{"compound": "Mn8CN", "space_group": "Fm-3m", "method": "MACE-MPA-0 (machine-learned potential)", "E_f [eV atom⁻¹]": -0.14}
{"compound": "SnSi3O8", "space_group": "Fmm2", "method": "DFT (PBE)", "average electron effective mass [m_0]": 0.83}
{"compound": "D022 MoAl3", "method": "EAM (force field)", "remark": "doubtful: it relaxed to a cell whose proportions differ from the given one's by over 8%", "single-crystal elastic constant C44 [GPa]": 25.68, "Poisson's ratio (Hill)": 0.336}
{"compound": "ScInAl2N4", "space_group": "P3m1", "method": "DFT (PBE)", "E_f [eV atom⁻¹]": -0.98}
{"compound": "NbAg", "space_group": "P4/nmm", "system": "+1% biaxial strain in the (001) plane", "method": "DFT (PBE)", "volume per atom [Å3/atom]": 18.5}
{"compound": "cubic trisodium bismuthide", "method": "DFT (PBEsol)", "crystal density [g cm⁻³]": 4.206, "mean nearest-neighbour (NN) spacing [angstrom]": 3.291, "unit cell dimension a [angstrom]": 7.600, "avg. NN distance at the Na site (8 neighbors) [angstrom]": 3.291, "experiment": "Na3Bi (P63/mmc): density = 3.7 g/cm³"}
{"compound": "LaBN2", "space_group": "P-1", "system": "+3% biaxial strain in the (010) plane, other dimensions held", "method": "DFT (PBEsol)", "mean nearest-neighbour (NN) spacing [angstrom]": 1.722, "shortest La–neighbor distance in the first coordination shell [angstrom]": 2.420, "longest La–neighbour distance in the first coordination sphere [angstrom]": 3.093}
{"compound": "HfNb3O8", "space_group": "Cm", "system": "on the lattice of HfTi3O8", "method": "DFT (PBEsol)", "D(E) averaged from about 0.4 eV below to about 0.4 eV above E_F [states/eV per atom]": 0.337}